First-principles data

With transition-state theory on RPBE with r²SCAN+rVV10's prefactor, we obtain for a single chromium adatom at a close-packed step of Ag(100) (remark: the same calculation in r2SCAN+rVV10 missed its lab check on barriers) a ledge-diffusion hop rate per path along the step bottom at 25 °C of 9e+07 s⁻¹, a ledge-diffusion hop rate per path along the step bottom at 100 °C of 7.4e+08 s⁻¹, a ledge-diffusion hop rate per path along the step bottom at 250 °C of 8.2e+09 s⁻¹ and a ledge-diffusion hop rate per path along the step bottom at 400 °C of 3.1e+10 s⁻¹.
Calculations on a single Cr adatom at a triangular-microfacet step edge (B step) on the (111) face of Pt with transition-state theory on r²SCAN+rVV10 with PBEsol's prefactor (remark: this method missed its lab check on barriers; the slab's magnetism may be an artefact) yield a ledge-diffusion hop rate per path along the step bottom at 25 °C of 130000 s⁻¹, a ledge-diffusion hop rate per path along the step bottom at 100 °C of 3.8e+06 s⁻¹, a ledge-diffusion hop rate per path along the step bottom at 250 °C of 1.7e+08 s⁻¹ and a ledge-diffusion hop rate per path along the step bottom at 400 °C of 1.4e+09 s⁻¹.
With transition-state theory on RPBE, we obtain for a single Rh adatom at an A step (with a square microfacet) of Zn(0001) (remark: the same calculation in r2SCAN+rVV10 missed its lab check on barriers; the adatom is metastable, as it's lower once it enters or rearranges the surface; the adatom is partly embedded, or the surface buckles under it; the prefactor is assumed, and may be tenfold off; only a scale, as the barrier is under 3 kT) a ledge-diffusion hop rate per path along the step bottom at 25 °C of 4.9e+12 s⁻¹, a ledge-diffusion hop rate per path along the step bottom at 100 °C of 6.5e+12 s⁻¹, a ledge-diffusion hop rate per path along the step bottom at 250 °C of 9.5e+12 s⁻¹ and a ledge-diffusion hop rate per path along the step bottom at 400 °C of 1.3e+13 s⁻¹.
Calculations on a single Cr adatom at a square-microfacet (A-type) step on the Pd(111) surface with transition-state theory on RPBE with PBEsol's prefactor (remark: the same calculation in r2SCAN+rVV10 missed its lab check on barriers; the slab's magnetism may be an artefact) yield a ledge-diffusion hop rate per path along the step bottom at 25 °C of 160000 s⁻¹, a ledge-diffusion hop rate per path along the step bottom at 100 °C of 5.2e+06 s⁻¹, a ledge-diffusion hop rate per path along the step bottom at 250 °C of 2.7e+08 s⁻¹ and a ledge-diffusion hop rate per path along the step bottom at 400 °C of 2.4e+09 s⁻¹.
Calculations on a single Ni adatom at a triangular-microfacet step edge (B step) on the (111) face of Rh with transition-state theory on RPBE with PBEsol's prefactor (remark: the same calculation in r2SCAN+rVV10 missed its lab check on barriers) yield a ledge-diffusion hop rate per path along the step bottom at 25 °C of 34000 s⁻¹, a ledge-diffusion hop rate per path along the step bottom at 100 °C of 1.2e+06 s⁻¹, a ledge-diffusion hop rate per path along the step bottom at 250 °C of 7.5e+07 s⁻¹ and a ledge-diffusion hop rate per path along the step bottom at 400 °C of 7.3e+08 s⁻¹.
With transition-state theory on PBEsol, we obtain for a single Ta adatom at a triangular-microfacet step edge (B step) on the (0001) face of Hf (remark: the same calculation in r2SCAN+rVV10 missed its lab check on barriers; the search for paths was incomplete; the adatom is metastable, as it's lower once it enters or rearranges the surface; a saddle lies slightly off the traced path) a ledge-diffusion hop rate per path along the step bottom at 25 °C of 2.1e+09 s⁻¹, a ledge-diffusion hop rate per path along the step bottom at 100 °C of 8.2e+09 s⁻¹, a ledge-diffusion hop rate per path along the step bottom at 250 °C of 4e+10 s⁻¹ and a ledge-diffusion hop rate per path along the step bottom at 400 °C of 9.4e+10 s⁻¹.
Calculations on a single Mg adatom at a B step (with a triangular microfacet) of Al(111) with transition-state theory on RPBE with r²SCAN+rVV10's prefactor (remark: the same calculation in r2SCAN+rVV10 missed its lab check on barriers) yield a ledge-diffusion hop rate per path along the step bottom at 25 °C of 1.9e+08 s⁻¹, a ledge-diffusion hop rate per path along the step bottom at 100 °C of 1.4e+09 s⁻¹, a ledge-diffusion hop rate per path along the step bottom at 250 °C of 1.3e+10 s⁻¹ and a ledge-diffusion hop rate per path along the step bottom at 400 °C of 4.4e+10 s⁻¹.
With transition-state theory on r²SCAN+rVV10, we obtain for a single Rh adatom at a triangular-microfacet step edge (B step) on the (111) face of Ir (remark: this method missed its lab check on barriers; the program warned about an electronic state) a ledge-diffusion hop rate per path along the step bottom at 25 °C of 0.44 s⁻¹, a ledge-diffusion hop rate per path along the step bottom at 100 °C of 140 s⁻¹, a ledge-diffusion hop rate per path along the step bottom at 250 °C of 98000 s⁻¹ and a ledge-diffusion hop rate per path along the step bottom at 400 °C of 3.7e+06 s⁻¹.